When the etch step (*Si)2(*SiCl)Si• + CH3F(g) → (*Si)2(*SiCl)SiF + CH3(g) (the dangling bond taking F from CH3F) on Cl-Si(100) surface (2×1, 1 Cl on each dimer atom) (A_cell = 1.18 nm²) is calculated with r²SCAN+rVV10, the length of the new Si-F bond in the product is 1.60 Å.
When an O atom (bonded to 2 Ga and 1 Zn; 3.64 Å from the defect) at interstitial H (charge -1; as H on metal; nearest metals Zn at 1.6 Å, Zn at 1.7 Å, In at 2.3 Å, Ga at 3.3 Å and Zn at 3.5 Å) in a-InGaZnO4 (low density, 5.53 g/cc) is calculated with LAK on r²SCAN geometries (remark: such values missed their lab check; a learned potential made the glass; usually not the lowest form at this charge), the quadrupole coupling C_Q of ¹⁷O is 5.19 MHz.
We ran r²SCAN+rVV10 on chlorotrimethylsilane adsorbed on Ru(0001) (clean surface) (in-plane cell area 1.01 nm²) and found that its molecular adsorption energy (negative if bound) is -0.87 eV.
We ran transition-state theory on HSE06-D3(BJ)//r²SCAN+rVV10 on the reaction O-H* + HfCp(OMe)3 → O-Hf(OMe)3* + CpH (HfCp(OMe)3 = (cyclopentadienyl)trimethoxohafnium) on hydroxylated (-111) surface of monoclinic ZrO2, with 4.5 bridging OH groups per nm² (supercell area 1.33 nm², p_gas = 10 Pa) (remark: not checked against measurements) and found that its Arrhenius activation energy of desorption of the gaseous product (250 °C) is 0.70 eV and its log10 of the rate constant of desorption of the gaseous product in s⁻¹ (250 °C) is 9.2.
When SiCl4 adsorbed on Si/Ti-terminated Ti5Si3(0001) is calculated with RPBE//rev-vdW-DF2 (remark: the same calculation in rev-vdW-DF2 missed its lab check on binding energies; its magnetic state may differ from rev-vdW-DF2's; the program warned about an electronic state; some starts fell apart, so it may be short-lived), the harmonic free energy of adsorption at 10 Pa (200 °C) is 0.28 eV, the harmonic free energy of adsorption at 10 Pa (300 °C) is 0.53 eV and the harmonic free energy of adsorption at 10 Pa (400 °C) is 0.76 eV.
When titanium mononitride (Fm-3m, No. 225) (constant hydrostatic P = 4 GPa, tension ∥ [111], other σij relaxed, σ and ε referenced to the state under P alone) is calculated with DFT (PBEsol) (remark: not checked against measurements; in r2SCAN an instability sets in before the peak), the ideal tensile strength (first peak of the true stress) is 114.7 GPa and the engineering tensile strain at the peak stress is 42.5 %.
We ran transition-state theory on PBEsol with r²SCAN+rVV10's prefactor on an isolated W adatom on a 1T-HfS2 monolayer (remark: the same calculation in r2SCAN+rVV10 missed its lab check on barriers) and found that its rate per path of hopping in the easiest direction (25 °C) is 3.1e-05 s⁻¹, its rate per path of hopping in the easiest direction (100 °C) is 0.086 s⁻¹, its rate per path of hopping in the easiest direction (250 °C) is 710 s⁻¹ and its rate per path of hopping in the easiest direction (400 °C) is 110000 s⁻¹.
When the reaction Rh(C2H4)2(acac)* → Rh(C2H4)2* + acac* on Rh(211) precovered with 11.2 B per nm² (1.78 nm² cell, acac: acetylacetonate) is calculated with r²SCAN+rVV10//rev-vdW-DF2 (remark: the same calculation in rev-vdW-DF2 missed its lab check on clean surfaces' barriers; DFT didn't follow the whole path; the slab's lower magnetic state isn't used), the activation barrier from the adsorbed reactant is 0.64 eV and the energy of the transition state relative to the gas-phase reactant is -2.65 eV.
When gaseous Ru(dmbd)(CO)⁺ (cation of: carbonyl(2,3-dimethylbutadiene)ruthenium) is calculated with ωB97M-V//ωB97X-D3(BJ), the ground-state spin multiplicity is 2.
We ran r2SCAN meta-GGA on B on Si's site next to P on Si's site in 4H-SiC (P63mc) (4H polytype, charge 0, on the Si site with 4 C at 1.89 to 1.90 Å and the Si site with 4 C at 1.88 to 1.89 Å, atom: C with 1 P at 1.82 Å, 1 B at 1.84 Å and 2 Si at 1.91 Å, 1.8 Å from the defect) and found that its Bader charge of C (ground state) is -2.28 e and its change in the Bader charge of C (from the perfect crystal) is 0.45 e.
When substitutional Al on the Hf site in the TiN(001)/m-HfO2(010)/TiN(001) metal–insulator–metal stack (in the m-HfO2 dielectric, 3.3 Å from the terminating plane of the electrode at interface 1, first shell of 7 O, density per area 9.4×10¹³ cm⁻²) is calculated with HSE06 hybrid DFT (remark: one site in one model; only its sign was checked against measurements), the shift of the electron barrier (positive if the effective work function rises) is 0.08 eV.
We ran r²SCAN+rVV10 on a surface Hf atom (bonded to 6 O, and to O of the adsorbate; 1.0 Å below the adsorbate-free surface's top heavy atom; one of 2 alike) beside intact adsorbed acetylacetone (enol) on bare m-HfO2(-111) surface (adsorption density 0.76 nm⁻²) (remark: at best metastable, as a reacted form is lower) and found that its shortest bond length Hf-O is 2.05 Å, its longest bond length Hf-O is 2.24 Å and its bond length Hf-O (to the adsorbate) is 2.23 Å.
We ran r²SCAN+rVV10 on H2 adsorbed on amorphous Si3N4 with 4.3 NH2 and 4.3 NH per nm², carrying the product of RuO4 → RuO4* (with new covalent bonds) (1.16 nm² cell) (remark: one patch of a glass that a learned potential made; the precursor's own reaction is doubtful; the slab has a lower form) and found that its shortest distance from the molecule's H to the surface's O is 2.57 Å and its net Bader charge of the adsorbed molecule is 0.00 e.
We ran binary-encounter-Bethe (BEB) theory on Hartree-Fock orbitals with an ωB97M-V threshold on gaseous LaF2 (name: lanthanum difluoride) (remark: not checked against measurements; Hartree-Fock's electronic state may differ from DFT's) and found that its total electron-impact ionization cross section at 50 eV is 6.82 Å², its total electron-impact ionization cross section at 70 eV is 7.21 Å², its total electron-impact ionization cross section at 100 eV is 7.12 Å², its total electron-impact ionization cross section at 200 eV is 5.92 Å², its total electron-impact ionization cross section at 500 eV is 3.67 Å² and its total electron-impact ionization cross section at 1000 eV is 2.28 Å².
We ran r²SCAN-D4//PBE0-D3(BJ) on the gas-phase reaction HfCp2I2 → HfCp2I + I (remark: not checked against measurements) and found that its bond dissociation enthalpy at 298 K is 292.2 kJ/mol.
When C migration by the interstitial mechanism in TiSi2 (Fddd) (with a the shortest axis and c the longest, at the highest saddle for diffusion along [100], C next to 3 Si and 2 Ti) is calculated with r2SCAN meta-GGA, the Bader charge of C is -2.35 e and the Bader volume of C is 13.2 Å³.